Calculated properties

Q: What does HSE give for SrAu₃Ge (#129) (after r2SCAN structural relaxation)?
A: The specific Sharvin conductance, (001) plane is 0.570 ×10¹⁵ S/m², the specific Sharvin conductance, (100) plane is 0.495 ×10¹⁵ S/m², the specific Sharvin conductance, (110) plane is 0.424 ×10¹⁵ S/m², the specific Sharvin conductance, (101) plane is 0.585 ×10¹⁵ S/m² and the specific Sharvin conductance, (111) plane is 0.546 ×10¹⁵ S/m².

Task: estimate the LAK with a full core hole on r2SCAN geometries result for an O atom (neighbours Ga at 1.86 Å (which has 4 O), Zn at 1.94 Å (4 O), In at 2.32 Å (6 O), In at 2.40 Å (6 O)) in InGaZnO₄ in a low-density amorphous state at 5.53 g/cm³ (pristine, quenched model 4, 1 eV broadening, energies calibrated against the measured ZnO peak) (remark: such values missed their lab check; a learned potential made the glass).
Answer: X-ray absorption onset E_onset at the O K edge (0.25 Mb criterion) 532.08 eV, normalized first moment of the O K-edge XAS spectrum over 528–548 eV 538.58 eV, position of the 1st of 3 absorption peaks at the O K edge 533.9 eV, O K-edge XAS peak position (peak 2 of 3) 536.7 eV and photon energy at the 3rd of 3 O K-edge absorption maxima 543.9 eV